[DFT-r2SCAN] La3RuSn in P21/m, no. 11, (010)-oriented surface, 3.6 Å film (remark: doubtful: it includes the strain energy of another functional's geometry): surface energy σ = 0.94 J/m²
[optB88-vdW] Sr2As in I4/mmm, no. 139, (100)-oriented surface, 11.9 Å film (remark: doubtful: it includes the strain energy of another functional's geometry): surface energy σ = 0.57 J/m²
[DFT-r2SCAN] ZrIrAs in P-6m2, (11-20) surface, 6.5 Å film: surface energy σ = 1.72 J/m²
[GAM] Y5Au4Al in P4/mmm, no. 123, (110)-oriented surface, 5.0 Å film (remark: doubtful: it includes the strain energy of another functional's geometry): surface energy σ = 1.12 J/m²
[PET-OMat-S+D3(BJ) (machine-learned potential)] Hf2Pt2InSb in I-42d, (110) surface, 4.5 Å film: surface energy σ = 1.86 J/m²
[SevenNet-l3i5 (machine-learned potential)] Mg6IrPd2 in P-3m1, no. 164, (0001)-oriented surface, 8.5 Å film: surface energy σ = 0.72 J/m²
[HISS] Nb8Au in I4/mmm, (110) surface, 20.5 Å film (remark: doubtful: it includes the strain energy of another functional's geometry): surface energy σ = 2.87 J/m²
[r2SCAN+SOC] Y4CuIn in P21/m, no. 11, (110)-oriented surface, 8.3 Å film (remark: doubtful: it includes the strain energy of another functional's geometry): surface energy σ = 1.12 J/m²